PBEsol gives the (100) tetragonal Li2KSbSe4 surface [I-42m] (3.5 Å thin film) an ionization potential (IP) of 5.8 eV.
r²SCAN predicts that substitutional Fe on the Ni site in orthorhombic NiSi [Pmmn] (1 of 16 replaced) has a ΔE_sub of 0.5 eV.
GAM predicts that tetragonal Al2Zn2Mg [I4/mmm] has a N(E) within ~0.4 eV of E_F of 0.317 states/eV per atom.
AM05 predicts that the (11-20) rhombohedral AgNiF2 surface [R-3m] (4.4 Å thin film) has a calculated E_g of 0.0 eV.
SCAN+rVV10 predicts that orthorhombic GeSiO4 [Pmmm] has a hole effective mass (harmonic mean over directions) of 1.294 m0.
PBEsol gives orthorhombic NiBaF4 [Cmc2_1] a magnetic moment of 0.3 μ_B/atom.
PBEsol predicts that the (100) tetragonal NbZr4N4 surface [I4/m] (7.1 Å thin film) has an electron work function of 2.6 eV.
OFR2 predicts that triclinic Mo2Se3S [P-1] has a N(E) within ~0.4 eV of E_F of 0.310 states/eV per atom.
LDA gives substitutional Bi on the Si site (site 1 of 4) in trigonal Ge3Si [P3m1] (1 of 12 replaced) (remark: doubtful) a total spin magnetic moment of the cell of 0.284 μ_B and a maximum site-projected spin moment of 0.042 μ_B.
r²SCAN gives monoclinic Pt4NbHf3Ge4 [Pm] a formation enthalpy of -0.9 eV atom⁻¹.
PET-OMAD-S (machine-learned potential) gives the (111) cubic In2Zr6N surface [Fm-3m] (20.6 Å thin film) a surface formation energy of 1.6 J/m2.
r²SCAN gives monoclinic Ag2MgGeSe4 [C2] a volume per atom of 26 Å³ per atom.
HSE06 predicts that neutral P on the Al site (site 4 of 4) in trigonal Al4Ga2N5P [P3m1] (simulation box of 36 atoms) has a N(E) within ~0.4 eV of E_F of 0.029 states/eV per atom.
PET-OMat-S (machine-learned potential) predicts that neutral Zr on the Si site in orthorhombic PtZr2Si2 [Immm] (35-atom supercell, referenced to the pure elements) has a defect formation energy of 3.4 eV.
PET-MAD-S 1.6 (machine-learned potential) predicts that substitutional Pt on the Pd site (site 1 of 3) in tetragonal Sn3CuPd4Sr2 [P-4m2] (1 of 16 replaced) has a ΔE_sub of -0.2 eV.
r²SCAN predicts that the (010) surface of TcP3 [Pnma] (7.7 Å film) has an electron work function of 4.7 eV.